Within r²SCAN, a pair made of C incorporated on the Si sublattice and F incorporated on the O sublattice in low quartz (silicon dioxide) (net spin 0 μB at charge +1 and 1 μB at charge 0, in a metastable form at charge +1) (remark: it has rearranged away from the named sites; this method missed its lab check) is found to have a transition level above valence band (+1/0) of 4.05 eV and a transition level below conduction band (+1/0) of 2.56 eV.

Within DFT-LDA, an α-In₂Se₃-type monolayer of Al₂S₂Se (S-Al-S-Al-Se from the bottom) (the polar form is the one with its fourfold metal below, uniform polarization reversal at fixed lattice) (remark: not checked against measurements) is found to have a switching barrier (from the polar form) of 127.40 meV per 5-atom cell and a switching barrier (back from the reversed form) of 69.92 meV per 5-atom cell.

Within r²SCAN, an In atom (neighbours O at 2.09, 2.12, 2.14, 2.16 and 2.37 Å; nearest metal Ga at 3.08 Å; 4.77 Å from the defect) at an O vacancy with one H 4.7 Å away (charge 0; as H on metal; the missing O was bonded to 1 In and 2 Zn; the metals nearest to the vacant site are In at 1.6 Å, Zn at 2.2 Å, Zn at 2.4 Å, Zn at 3.1 Å and Ga at 3.4 Å) in amorphous InGaZnO_x (In/Ga/Zn molar ratio 1/1/2) (remark: not checked against measurements; a learned potential made the glass; it may ionize in a larger cell; this method's Ga and In couplings were 30 to 70% too small in two measured radicals; the isotropic part lacks core polarization; this form is never the stable one in HSE06) is found to have an isotropic ¹¹⁵In hyperfine coupling of 316 MHz, a principal ¹¹⁵In hyperfine value (smallest in size) of 311 MHz, a principal ¹¹⁵In hyperfine value (middle in size) of 312 MHz and a principal ¹¹⁵In hyperfine value (largest in size) of 325 MHz.

Within r²SCAN, W self-diffusion along the Σ11 (332)[1-10] symmetric tilt grain boundary in bcc W (remark: this method missed its lab check) is found to have an activation energy including any defect formation (along [1-10]) of 3.49 eV, an activation energy including any defect formation (along [11-3]) of 3.40 eV and an activation energy in the easiest direction minus the bulk's of -2.09 eV.

Within HSE, Ti incorporated on the Al sublattice in tetragonal ordered In₀.₅Al₀.₅P (P4̄m2) (with the pure elements as reservoirs) (remark: a hybrid suits this metal reservoir poorly; not checked against measurements) is found to have a formation energy with Fermi level in mid gap of 0.39 eV, a most stable charge with Fermi level in mid gap of 0.00 e, a formation energy with Fermi level at valence band top (charge +1) of -0.27 eV, a formation energy with Fermi level at valence band top (charge 0) of 0.39 eV and a formation energy with Fermi level at valence band top (charge -1) of 2.06 eV.

Randomly distributed Ir_Ta substitutional defects in cubic tantalum metal (Ta) (Im3̄m) (12.0 per 100 lattice sites, atoms at rest, averaged over directions) was studied in LDA + Kubo-Greenwood on PBEsol geometries, where its residual resistivity equals 28.6 μΩ cm and its residual resistivity per defect concentration equals 2.4 μΩ cm per % of sites.

Within HSE06 ΔSCF on r²SCAN geometries, an O atom (neighbours Zn at 1.90 Å (which has 4 O), In at 2.07 Å (5 O), In at 2.11 Å (5 O); 2.89 Å from the defect) at an O vacancy (charge +2; the missing O was bonded to 3 In and 1 Zn; nearest metals Zn at 2.1 Å, In at 2.5 Å, In at 2.6 Å, In at 2.8 Å and Zn at 3.1 Å) in amorphous InGaZnO_x (In/Ga/Zn molar ratio 5/1/3) (remark: not checked against measurements; a learned potential made the glass; includes a lasting rearrangement of the glass; without the cell's charged background, about 0.2 eV higher per unit of positive charge) is found to have a core-level O 1s binding-energy shift (relative to its element's mean in the defect-free film) of -0.78 eV.

An In atom (bonded to 5 O; 3.86 Å from the defect) at an O vacancy with one H 2.7 Å away (charge -1; as H on metal; the missing O was bonded to 4 Zn; the metals nearest to the vacant site are Zn at 1.6 Å, Zn at 1.7 Å, Zn at 1.7 Å, Zn at 2.8 Å and Zn at 3.1 Å) in amorphous In-Zn oxide (In:Zn = 1:5) was studied in HSE06 on r²SCAN geometries (remark: such values missed their lab check, which had only other elements; a learned potential made the glass; metals trap two of the electrons, and in HSE06 such forms are almost never as stable as charge +1), where its quadrupole coupling C_Q of ¹¹⁵In equals 181 MHz.

Within HSE, a pair made of P incorporated on the Te sublattice and a vacant Te site in cubic zinc telluride (ZnTe) (F4̄3m) (in its lowest form at each charge) (remark: not checked against measurements) is found to have a relaxation volume (charge +1, Fermi level at the valence band top) of 6.4 Å³, a relaxation volume (charge +1, Fermi level at the conduction band bottom) of 23.9 Å³, a slope of the formation energy with tensile biaxial strain in the (001) plane (charge +1, Fermi level at the valence band top, minimum over orientations) of -26 meV/%, a slope of the formation energy with tensile biaxial strain in the (001) plane (charge +1, Fermi level at the valence band top, maximum over orientations) of -13 meV/%, a slope of the formation energy with tensile strain under uniaxial stress along [110] (charge +1, Fermi level at the valence band top, minimum over orientations) of -19 meV/% and a slope of the formation energy with tensile strain under uniaxial stress along [110] (charge +1, Fermi level at the valence band top, maximum over orientations) of -7 meV/%.

A Zn atom (bonded to 4 O; 3.96 Å from the defect) at an O vacancy holding one H (charge +1; as H on metal; the missing O was bonded to 2 In and 2 Zn; nearest metals In at 1.8 Å, In at 2.1 Å, Zn at 2.4 Å, Zn at 2.7 Å and Zn at 2.9 Å) in amorphous In-Ga-Zn oxide (In:Ga:Zn = 5:1:6) was studied in LAK on r²SCAN geometries (remark: such values missed their lab check; a learned potential made the glass; includes a lasting rearrangement of the glass), where its quadrupole coupling C_Q of ⁶⁷Zn equals -9.1 MHz.

Within a mean-field microkinetic model on r²SCAN+rVV10//rev-vdW-DF2 (worse than guessing on published processes), the thermal Rh ALD recipe on Rh(100) with Rh(HFAC)(CO)₂ dosed first and SiH₄ second (doses: 10 Pa for 2 s then 100 Pa for 10 s, with 5 s purges, hfac: hexafluoroacetylacetonate) (remark: this model missed its lab check; the model has no sink for the precursor's carbon, so any that stays limits growth; no growth of Rh, with solid Si favoured; that may be false, as this functional puts deposition too far uphill) is found to have a net Rh growth per cycle (200 °C) of 0.00 atoms/nm², a net Rh growth per cycle (300 °C) of 0.00 atoms/nm² and a net Rh growth per cycle (400 °C) of 0.00 atoms/nm².

aqueous Si–N hydrolysis of the SiF₃-N(SiH₃)₂ cluster model of SiN_x with water as the attacking species (4 further explicit waters, in pure water, associative path) was studied in PBE0-D3(BJ)/SMD//B3LYP-D4 (remark: this method missed its lab check), where its Gibbs energy of the reactant complex relative to the separated reactants (25 °C) equals 30.1 kJ/mol, its Gibbs energy of the first intermediate relative to the separated reactants (adduct, 25 °C) equals 5.4 kJ/mol, its Gibbs energy of the second transition state relative to the separated reactants (H transfer, 25 °C) equals 5.4 kJ/mol, its Gibbs energy of the second intermediate relative to the separated reactants (adduct, 25 °C) equals 6.2 kJ/mol, its Gibbs energy of the third transition state relative to the separated reactants (H transfer, 25 °C) equals 29.7 kJ/mol and its Gibbs energy of the third intermediate relative to the separated reactants (adduct, 25 °C) equals 9.6 kJ/mol.

Within HSE, F incorporated on the S sublattice in triclinic ordered GeSe₀.₂₅S₀.₇₅ (P1̄) (an ordered alloy, on the 2i site with 3 Ge neighbours at a mean 2.44 Å) (remark: this method missed its lab check) is found to have a highest stable charge of 1 e and a lowest stable charge of -1 e.

a single Ag atom adsorbed on the Al(111) surface at a biaxial tensile strain of 1.5% was studied in transition-state theory on r²SCAN+rVV10 (remark: not checked against measurements; the prefactor is assumed, and may be tenfold off), where its rate per path of exchange with a surface atom (25 °C) equals 4.8 s⁻¹, its rate per path of exchange with a surface atom (100 °C) equals 970 s⁻¹, its rate per path of exchange with a surface atom (250 °C) equals 410000 s⁻¹ and its rate per path of exchange with a surface atom (400 °C) equals 1.2e+07 s⁻¹.

Rh_i in amorphous La₂O₃ (charge +2, Fermi level at mid-gap, mean over cells' lowest sites) was studied in HSE06 on r²SCAN geometries (remark: not checked against measurements; a learned potential made the glass; the glass settled further in some cells), where its solution energy (against a free Rh atom) equals -3.40 eV.

the aqueous-phase ligand exchange [Au(NO₃)(H₂O)₃]²⁺ + NO₃⁻ → [Au(NO₃)₂(H₂O)₂]⁺ + H₂O (ligand, in any protonation state: nitrate) was studied in ωB97M-V/SMD//B3LYP-D4 with no outer waters (remark: this method missed its lab check; the method's mean absolute error on like measurements is 9.3 log units), where its log10 of the binding constant at 25 °C equals 9.1 and its standard Gibbs energy of reaction at 25 °C equals -52.1 kJ/mol.

A F interstitial in orthorhombic dimolybdenum carbide (Mo₂C) (Pbcn) (most stable site, F taken from F2 gas) was studied in r²SCAN+rVV10 on rescaled r²SCAN geometries (remark: not checked against measurements), where its solution energy (without zero-point energy) equals 0.26 eV and its solution energy (with zero-point energy from r2SCAN) equals 0.28 eV.

the transition state for formation of Ti(SiCl₃)Cl₃ and CH₄ from Ti(CH₃)Cl₃ and SiHCl₃ by homogeneous vapor-phase silylation (singlet path) was studied in ωB97X-D3(BJ), where its magnitude of the imaginary frequency equals 1008 cm-1, its Ti-H distance (additional bond between the two reactants) equals 1.76 Å, its Ti-H Mayer bond order (additional bond between the two reactants) equals 0.31 and its total Hirshfeld charge on the first reactant's atoms equals 0.00 e.

Within LAK on r²SCAN geometries, an O atom (bonded to 1 Ga and 3 Zn; 3.62 Å from the defect) at an O vacancy (charge +2; the missing O was bonded to 1 Ga and 3 Zn; nearest metals Zn at 2.3 Å, Zn at 2.5 Å, Zn at 2.6 Å, Ga at 2.8 Å and Zn at 3.2 Å) in amorphous InGaZnO_x (In/Ga/Zn molar ratio 1/3/6) (remark: such values missed their lab check; a learned potential made the glass; includes a lasting rearrangement of the glass) is found to have a quadrupole coupling C_Q of ¹⁷O of 1.65 MHz.

Within r²SCAN, Ta migration by the vacancy mechanism in Ti2CN (I41/amd) (an ordered alloy, on Ti's site, paired with a vacancy of Ti) (remark: not checked against measurements; activation energies built on it missed their lab check) is found to have a migration barrier (along [100]) of 4.93 eV, a upper bound on the migration barrier (in all three dimensions) of 5.61 eV and a top of the highest hop in which the guest moves (above the lowest guest-vacancy pair) of 4.93 eV.

C on Al's site next to C on O's site in alpha-Al2O3 (R-3c) (in its lowest form at each charge) was studied in r²SCAN (remark: not checked against measurements), where its lowest principal value of the elastic dipole (positive if it expands the crystal) (charge -1, Fermi level at the valence band top) equals 3.0 eV, its middle principal value of the elastic dipole (positive if it expands the crystal) (charge -1, Fermi level at the valence band top) equals 4.5 eV and its highest principal value of the elastic dipole (positive if it expands the crystal) (charge -1, Fermi level at the valence band top) equals 7.7 eV.

Within RPBE ΔSCF on r²SCAN+rVV10 geometries, a C atom (bonded to H and 2 C, and to Mo of the surface; one of 2 alike) of intact adsorbed Pt(MeCp)Me3 on bare Mo(110) surface (coverage 0.89 per nm²) (remark: not checked against measurements; partly dissociated, with a bond stretched by over 18%) is found to have a core-level C 1s binding-energy shift (relative to C bonded to H, 2 C and Pt in gaseous Pt(MeCp)Me3, C-C 1.43 Å, C-Pt 2.33 Å, after adding the adsorbate-free surface's work function) of -1.57 eV.

the third transition state in the aqueous oxidation of the Ge-Si bond of Ge(SiH3)(OH)F-SiH3 (a cluster model of SiGe) by H2O2 (3 further explicit waters, etchant at 1 mol/L, multistep oxidation; at this point: Ge-O forms, O-O breaks and 3 H transfers) was studied in ωB97M-V/SMD//B3LYP-D4, where its intrinsic atomic orbital charge on the central Ge equals 0.53 e, its intrinsic atomic orbital charge on the leaving Si equals 1.02 e and its Ge-O Wiberg bond order (forming bond) equals 0.22.

Within DD-r²SCAN, a pair made of substitutional Al and substitutional Be in cubic diamond (carbon) (in its lowest form at each charge) is found to have a relaxation volume (charge -1, Fermi level at the valence band top) of 9.9 Å³, a relaxation volume (charge -1, Fermi level at the conduction band bottom) of 9.1 Å³, a slope of the formation energy with tensile biaxial strain in the (001) plane (charge -1, Fermi level at the valence band top) of -519 meV/%, a slope of the formation energy with tensile strain under uniaxial stress along [110] (charge -1, Fermi level at the valence band top, minimum over orientations) of -369 meV/% and a slope of the formation energy with tensile strain under uniaxial stress along [110] (charge -1, Fermi level at the valence band top, maximum over orientations) of -145 meV/%.

Within r²SCAN+rVV10, a neutral Pb atom on Ge's site in clean Ge(001)-2×1, strained by −3.0% in its plane (1.20 nm² cell) (remark: includes a rearrangement of the surface) is found to have a mean length of the Pb atom's bonds to the host (in the second atomic layer) of 2.75 Å, a mean length of the Pb atom's bonds to the host (in the third atomic layer (under a dimer row)) of 2.85 Å and a mean length of the Pb atom's bonds to the host (in the fourth atomic layer (under a dimer row)) of 2.63 Å.

Within DD-r²SCAN, an As antisite on the B site in c-boron arsenide (net spin 0 μB at charge +2 and 1 μB at charge +1) (remark: such barriers missed their lab check, and real ones can be far lower) is found to have a classical capture barrier from the configuration-coordinate curves (hole capture at charge +1) of 1.67 eV and a Marcus capture barrier (hole capture at charge +1) of 1.63 eV.

Within r²SCAN with semicore states, a Ga atom (bonded to 5 O at 1.88 to 2.03 Å) in amorphous GaZnO_x (Ga/Zn = 2/1) (defect-free, quenched sample 3) (remark: such values missed their lab check; a learned potential made the glass; the sign means little, as η is near 1) is found to have a quadrupole coupling C_Q of ⁷¹Ga of -14.9 MHz.

Within r²SCAN, cubic zirconium mononitride (ZrN) (Fm3̄m) (in shear on (110) along [001], other stresses relaxed) is found to have a stiffness of the softest long-wavelength acoustic wave (at 24.5% shear strain) of 69.6 GPa.

wurtzite AlN with Li on 4.17% of the cation sites and Si on 8.33% of the cation sites (stress-free, one quasi-random Al42Si4Li2N48 cell, lowest unconstrained path found for polarization reversal in 48 formula units) was studied in DFT-LDA (remark: not checked against measurements), where its switching barrier equals 86.2 meV per formula unit.

Within PBEsol on r²SCAN+rVV10 geometries, BaZrO₃ (perovskite, 8 f.u. cell, 1 Ta in place of Zr, 1 N in place of O) (lowest arrangement found, stress-free, space group P4, pseudocubic axes a ≤ b ≤ c) (remark: this method missed its lab check; its symmetry isn't settled) is found to have an optical permittivity along a of 5.07, an optical permittivity along b of 5.07 and an optical permittivity along c of 5.24.

Within DD-r²SCAN, Sr incorporated on the Zr sublattice in monoclinic zirconium dioxide (P2₁/c) (net spin 1 μB at charge -1 and 0 μB at charge -2) (remark: one charge is never the lowest (negative U); from an extrapolated curve; such values missed their lab check) is found to have a relaxation energy (charge -1, from the geometry of charge -2) of 1.37 eV and a Huang Rhys factor (charge -1, from the geometry of charge -2) of 34.

Within HSE, a K interstitial in monoclinic ordered In₀.₁₂₅Al₀.₈₇₅N (Cm) (an ordered alloy, with the pure elements as reservoirs) (remark: a lower state may be missing; not checked against measurements) is found to have a formation energy with Fermi level in mid gap of 7.53 eV, a most stable charge with Fermi level in mid gap of 1 e and a formation energy with Fermi level at valence band top (charge +1) of 5.26 eV.